First-principles data

formula  symmetry  case  theory  result
Fe2Co3Ge  P-3m1  -  DFT (PBEsol)  bulk elastic modulus 207 GPa
barium strontium cadmium arsenide (BaSrCdAs2)  Cmc2_1  -3% biaxial strain in the (001) plane  DFT (PBEsol)  volume per atom 28.6 A^3/atom
potassium lead bismuth antimonide (K2PbBiSb)  Ima2  -  HSE06 hybrid DFT  enthalpy of mixing ΔH_mix from the Ibam end members K2PbSb2 and K2PbBi2 1.031 meV/atom
Al2PAs  R3m  +1.5% biaxial strain in the (0001) plane  PBEsol on HSE06 bands+SOC  spherically averaged electron mobility μn (300 K) 432.1 cm²/(V s); directionally averaged electron mobility in the plane of the applied strain at T = 300 K 465.4 cm²/(V s); out-of-plane electron mobility at 300 K under in-plane strain 365.5 cm²/(V s)
barium rhodium antimonide (BaRh2Sb2)  I4/mmm  -  HSE06 hybrid DFT  average DOS within approximately ±0.2 eV of the Fermi level 0.473 states/eV per atom
Fe5Al3  Im-3m  -  r²SCAN+rVV10  volume per atom 12.4 A^3/atom
LaHfSbO6  P312  -  r2SCAN meta-GGA  total (electronic + ionic) dielectric constant 16.7
lanthanum nickel silicide (La2NiSi)  R3m  -  DFT (PBEsol)  calculated energy band gap 0.00 eV
MgBi2  I4122  -  r2SCAN meta-GGA  volumetric mass density 7.288 g/cc; average distance from each atom to its closest neighbor 2.946 Å; unit-cell parameter a 8.867 Å; lattice parameter c 5.127 Å; average distance from the Bi site to its 4 nearest neighbors 2.993 Å
magnesium zinc selenide (Mg2Zn3Se5)  R3m  -  DFT (PBEsol)  wavenumber of the lowest-lying optical phonon at the Brillouin zone centre (negative if imaginary) 33.29 cm⁻¹; mean high-frequency relative permittivity 6.228; directionally averaged long-wavelength refractive index 2.496; refractive index difference ne − no -0.053
CdPb3Se3Te  R3m  -  MACE-MPA-0 (machine-learned potential)  volume per atom 34.5 A^3/atom
TaVCN  P6_3mc  -  WC  average DOS within approximately ±0.2 eV of the Fermi level 0.428 states/eV per atom
CN  Pnnm  +1% biaxial strain in the (010) plane  PET-OMAD-S (machine-learned potential)  volume per atom 6.3 A^3/atom
Ca2BN2Br  R-3m  -  r2SCAN meta-GGA  formation energy from the elements -1.70 eV/atom
Al5PBi2Sb2  R3m  -  HSE12s  conduction-band effective mass 0.12 m_e
MgCdZn2Te4  P3m1  -  r2SCAN meta-GGA  wavenumber of the lowest-lying optical phonon at the Brillouin zone centre (negative if imaginary) 27.50 cm⁻¹; average κL at 300 K 5.653 W/(m K); lattice thermal conductivity perpendicular to the c axis at 300 K 6.265 W/(m K); phonon thermal conductivity along the c-axis at 300 K 4.429 W/(m K); average κL at 300 K (isotopically pure) 5.828 W/(m K)
MgCd5Se4Te2  P31m  -  r2SCAN meta-GGA  formation energy from the elements -0.80 eV/atom
yttrium rhodium lead silicide (Y4Rh4Pb3Si)  I4mm  -  r²SCAN+SOC  average DOS within approximately ±0.4 eV of the Fermi level 0.668 states/eV per atom; enthalpy of mixing ΔH_mix from the P4/nmm end members YRhSi and YRhPb 38.69 meV/atom
potassium magnesium tin phosphide (K2Mg3SnP4)  C222  -  DFT (PBEsol)  bulk elastic modulus 25 GPa
calcium copper silicide (CaCuSi2)  P6_3/mmc  -  MACE-MPA-0 (machine-learned potential)  elastic modulus C44 33.38 GPa; Poisson's ratio (Voigt–Reuss–Hill average) 0.360; longitudinal wave speed cL in a polycrystal 5.282 km s⁻¹; polycrystalline transverse sound velocity 2.473 km s⁻¹; θD from elastic constants 315.1 K
potassium beryllium arsenide (KBeAs)  P-6m2  on the lattice of KBeP  r2SCAN meta-GGA  wavenumber of the lowest-lying optical phonon at the Brillouin zone centre (negative if imaginary) 119.2 cm⁻¹
TaRhPt intermetallic  P6_3/mmc  -  DFT (PBEsol)  bulk elastic modulus 277 GPa
HfV2Al4  I4/mmm  on the lattice of HfV2Ga4  r2SCAN meta-GGA  average distance from each atom to its closest neighbor 2.569 Å; average distance from the Al site to its 9 nearest neighbors 2.653 Å
gallium aluminum nitride (GaAlN2)  R3m  +2% biaxial strain in the (0001) plane  PET-OMat-S (machine-learned potential)  average κL at 300 K 95.60 W/(m K); lattice thermal conductivity perpendicular to the c axis at 300 K 105.0 W/(m K); phonon thermal conductivity along the c-axis at 300 K 76.90 W/(m K); average κL at 300 K (isotopically pure) 100.8 W/(m K)